Compound	System	Theory	Remark	Result
amorphous In-Ga-Zn oxide (In:Ga:Zn = 1:3:6)	nearest metal to an H on metal at an O vacancy holding one H (charge +1)	HSE06 on r2SCAN geometries	such values missed their lab check; a learned potential made the glass; some sites include a lasting rearrangement of the glass	absolute ⁷¹Ga C_Q (mean of 8 sites where that metal is Ga) 17.7 MHz; minimum magnitude of C_Q(⁷¹Ga) over 8 such Ga sites 8.0 MHz; ⁷¹Ga nuclear quadrupole coupling constant C_Q (largest absolute value, 8 sites with Ga in that position) 28.8 MHz; 1σ width of the distribution of ⁷¹Ga quadrupolar coupling magnitudes C_Q over 8 sites where that atom is gallium 8.2 MHz
InGaZnO₄ (amorphous, low density, 5.24 g/cm³)	nearest metal to an H on metal at an O vacancy holding one H (charge +1)	r2SCAN meta-GGA	such values missed their lab check; a learned potential made the glass; some sites aren't minima in HSE06; some sites include a lasting rearrangement of the glass	⁷¹Ga nuclear quadrupole coupling constant C_Q (largest absolute value, 13 sites with Ga in that position) 23.6 MHz; 1σ width of the distribution of ⁷¹Ga quadrupolar coupling magnitudes C_Q over 13 sites where that atom is gallium 5.2 MHz
non-crystalline In-Ga oxide of metal composition In:Ga = 3:1	metal atom (of those within 4 Å) whose 1s level changes most at interstitial H (charge +1)	r2SCAN meta-GGA	such values missed their lab check; a learned potential made the glass; some sites aren't minima in HSE06; some sites include a lasting rearrangement of the glass	absolute ⁷¹Ga C_Q (mean of 4 sites where that metal is Ga) 16.8 MHz; minimum magnitude of C_Q(⁷¹Ga) over 4 such Ga sites 12.9 MHz; ⁷¹Ga nuclear quadrupole coupling constant C_Q (largest absolute value, 4 sites with Ga in that position) 20.2 MHz; 1σ width of the distribution of ⁷¹Ga quadrupolar coupling magnitudes C_Q over 4 sites where that atom is gallium 3.9 MHz
non-crystalline In-Ga oxide of metal composition In:Ga = 1:1	metal with a share of the trapped electrons at interstitial H (charge -1; with two electrons trapped on metals)	HSE06 on r2SCAN geometries	such values missed their lab check; a learned potential made the glass; some sites may ionize in a larger cell; most sites include a lasting rearrangement of the glass; most sites are probably less stable than at charge +1	absolute ⁷¹Ga C_Q (mean of 6 sites where that metal is Ga) 19.9 MHz; minimum magnitude of C_Q(⁷¹Ga) over 6 such Ga sites 11.5 MHz; ⁷¹Ga nuclear quadrupole coupling constant C_Q (largest absolute value, 6 sites with Ga in that position) 30.9 MHz; 1σ width of the distribution of ⁷¹Ga quadrupolar coupling magnitudes C_Q over 6 sites where that atom is gallium 7.5 MHz
non-crystalline Ga₂O₃	metal with a share of the trapped electrons at an O vacancy holding one H (charge -1; with two electrons trapped on metals)	HSE06 on r2SCAN geometries	such values missed their lab check; a learned potential made the glass; some sites include a lasting rearrangement of the glass; most sites are probably less stable than at charge +1	absolute ⁷¹Ga C_Q (mean of 22 sites where that metal is Ga) 26.9 MHz; minimum magnitude of C_Q(⁷¹Ga) over 22 such Ga sites 16.4 MHz; ⁷¹Ga nuclear quadrupole coupling constant C_Q (largest absolute value, 22 sites with Ga in that position) 40.7 MHz; 1σ width of the distribution of ⁷¹Ga quadrupolar coupling magnitudes C_Q over 22 sites where that atom is gallium 6.1 MHz
amorphous indium gallium zinc oxide with an atomic ratio of In:Ga:Zn = 2:3:1	metal atom (of those within 4 Å) whose 1s level changes most at an O vacancy (charge +2)	HSE06 on r2SCAN geometries	such values missed their lab check; a learned potential made the glass; some sites include a lasting rearrangement of the glass	absolute ⁷¹Ga C_Q (mean of 6 sites where that metal is Ga) 20.5 MHz; minimum magnitude of C_Q(⁷¹Ga) over 6 such Ga sites 6.3 MHz; ⁷¹Ga nuclear quadrupole coupling constant C_Q (largest absolute value, 6 sites with Ga in that position) 29.9 MHz; 1σ width of the distribution of ⁷¹Ga quadrupolar coupling magnitudes C_Q over 6 sites where that atom is gallium 8.5 MHz
amorphous indium gallium zinc oxide with an atomic ratio of In:Ga:Zn = 2:1:2	metal with a share of the trapped electrons at an O vacancy (charge 0)	r2SCAN meta-GGA	such values missed their lab check; a learned potential made the glass; some sites may ionize in a larger cell	⁷¹Ga nuclear quadrupole coupling constant C_Q (largest absolute value, 11 sites with Ga in that position) 34.6 MHz; 1σ width of the distribution of ⁷¹Ga quadrupolar coupling magnitudes C_Q over 11 sites where that atom is gallium 6.4 MHz; size of the quadrupole coupling C_Q of ⁷¹Ga (mean over the 8 sites where it's bonded to 3 O) 17.5 MHz; size of the quadrupole coupling C_Q of ⁷¹Ga (mean over the 3 sites where it's bonded to 4 O) 22.9 MHz
amorphous In-Ga-Zn oxide (In:Ga:Zn = 1:3:2)	nearest metal to an H on metal at an O vacancy holding one H (charge +1)	HSE06 on r2SCAN geometries	such values missed their lab check; a learned potential made the glass	absolute ⁷¹Ga C_Q (mean of 14 sites where that metal is Ga) 18.9 MHz; minimum magnitude of C_Q(⁷¹Ga) over 14 such Ga sites 8.6 MHz; ⁷¹Ga nuclear quadrupole coupling constant C_Q (largest absolute value, 14 sites with Ga in that position) 27.9 MHz; 1σ width of the distribution of ⁷¹Ga quadrupolar coupling magnitudes C_Q over 14 sites where that atom is gallium 5.4 MHz; size of the quadrupole coupling C_Q of ⁷¹Ga (mean over the 10 sites where it's bonded to 3 O and 1 H) 18.8 MHz; size of the quadrupole coupling C_Q of ⁷¹Ga (mean over the 4 sites where it's bonded to 4 O and 1 H) 19.2 MHz
amorphous In-Ga-Zn oxide (In:Ga:Zn = 3:1:2)	metal atom (of those within 4 Å) whose 1s level changes most at interstitial H (charge +1)	LAK on r2SCAN geometries	such values missed their lab check; a learned potential made the glass; some sites aren't minima in HSE06; some sites include a lasting rearrangement of the glass	absolute ⁷¹Ga C_Q (mean of 6 sites where that metal is Ga) 16.7 MHz; minimum magnitude of C_Q(⁷¹Ga) over 6 such Ga sites 8.3 MHz; ⁷¹Ga nuclear quadrupole coupling constant C_Q (largest absolute value, 6 sites with Ga in that position) 26.9 MHz; 1σ width of the distribution of ⁷¹Ga quadrupolar coupling magnitudes C_Q over 6 sites where that atom is gallium 7.3 MHz
amorphous indium gallium zinc oxide with an atomic ratio of In:Ga:Zn = 1:2:1	metal with a share of the trapped electrons at interstitial H (charge -1; with two electrons trapped on metals)	HSE06 on r2SCAN geometries	such values missed their lab check; a learned potential made the glass; some sites may ionize in a larger cell; most sites include a lasting rearrangement of the glass; most sites are probably less stable than at charge +1	absolute ⁷¹Ga C_Q (mean of 8 sites where that metal is Ga) 17.4 MHz; minimum magnitude of C_Q(⁷¹Ga) over 8 such Ga sites 8.4 MHz; ⁷¹Ga nuclear quadrupole coupling constant C_Q (largest absolute value, 8 sites with Ga in that position) 27.6 MHz; 1σ width of the distribution of ⁷¹Ga quadrupolar coupling magnitudes C_Q over 8 sites where that atom is gallium 7.1 MHz
amorphous In-Ga-Zn oxide (In:Ga:Zn = 2:1:1)	nearest metal to an H on metal at an O vacancy holding two H (charge 0)	LAK on r2SCAN geometries	such values missed their lab check; a learned potential made the glass; some sites include a lasting rearrangement of the glass	absolute ⁷¹Ga C_Q (mean of 4 sites where that metal is Ga) 24.1 MHz; minimum magnitude of C_Q(⁷¹Ga) over 4 such Ga sites 21.0 MHz; ⁷¹Ga nuclear quadrupole coupling constant C_Q (largest absolute value, 4 sites with Ga in that position) 31.9 MHz; 1σ width of the distribution of ⁷¹Ga quadrupolar coupling magnitudes C_Q over 4 sites where that atom is gallium 5.3 MHz
amorphous indium gallium zinc oxide with an atomic ratio of In:Ga:Zn = 2:2:1	metal with a share of the trapped electrons at interstitial H (charge -1; with two electrons trapped on metals)	LAK on r2SCAN geometries	such values missed their lab check; a learned potential made the glass; some sites may ionize in a larger cell; some sites aren't minima in HSE06; some sites include a lasting rearrangement of the glass; most sites are probably less stable than at charge +1	⁷¹Ga nuclear quadrupole coupling constant C_Q (largest absolute value, 10 sites with Ga in that position) 35.3 MHz; 1σ width of the distribution of ⁷¹Ga quadrupolar coupling magnitudes C_Q over 10 sites where that atom is gallium 6.2 MHz